Computed values

## ordered Bi$_{2}$Se$_{1.5}$Te$_{1.5}$ [Pm, monoclinic], neutral Bi vacancy (V$_{Bi}$) (site 6 of 8), 40 atoms/cell
PBE+D3(BJ) results
average nearest-neighbor outward relaxation at the defect site: -0.243 Å
maximum atomic displacement in the host lattice: 1.829 Å

## ordered Ta$_{0.5}$Nb$_{0.5}$C [P4/mmm, tetragonal], (110) slab, 8.9 Å slab
PET-MAD-S 1.6 (machine-learned potential) results
specific surface energy: 1.45 J/m^2

## titanium iridium nickel silicide Ti$_{2}$IrNiSi$_{2}$ [Pmn2$_{1}$, orthorhombic], (100) slab, 3.7 Å slab
r²SCAN results
specific surface energy: 2.47 J/m^2

## ordered TiGe$_{0.5}$Si$_{1.5}$ [C2, monoclinic], (100) slab, 4.2 Å slab
PBE results
specific surface energy: 1.45 J/m^2